Computed values

Compound; System; Method; Remark; Quadrupole coupling C_Q of ⁶⁷Zn [MHz]
amorphous InGaZnO₄ cooled from the melt at 270 K/ps; "Zn atom (bonded to 4 O; 2.57 Å from the defect) at interstitial H (charge +1; as a hydroxyl; nearest metals Zn at 2.4 Å, Zn at 2.5 Å, Zn at 2.6 Å, Ga at 2.6 Å and In at 2.6 Å)"; LAK on r²SCAN geometries; "such values missed their lab check; a learned potential made the glass"; -17.3